Simulation summary

With r²SCAN ΔSCF on r²SCAN+rVV10 geometries, we obtain for a surface Mo atom (bonded to 10 Mo, and to 2 C and Pt of the adsorbate; 0.1 Å above the adsorbate-free surface's top heavy atom) beside intact adsorbed Pt(MeCp)Me3 on bare Mo(110) surface (adsorbed at a surface density of 0.89 × 10¹⁴ per cm²) (remark: its lab check passed, but had no case like this; partly dissociated, with a bond stretched by over 18%) an EB(Mo 3d5/2) (EF = 0, calibrated to one experimental line) of 227.98 eV, a Mo 3d5/2 CLS relative to the substrate component of 0.08 eV, a Mo 3d5/2 initial-state shift vs. the substrate line of 0.21 eV and a final-state (screening) contribution to the Mo 3d5/2 binding energy shift from the substrate line of -0.13 eV.